NbVC2 (R-3m), (10-14) surface by DFT-r2SCAN -> E_surf 1.42 J/m²
Ac12Mg8Ir5 (F-43m) by DFT-PBEsol -> volume 30.2 Å3/atom
orthorhombic Ni5Be6(110) (#71), nonmagnetic calculation by DFT-r2SCAN -> work function Φ 4.62 eV
monoclinic Ga11AlO18 (#8) by HISS -> HISS-predicted energy gap 5.55 eV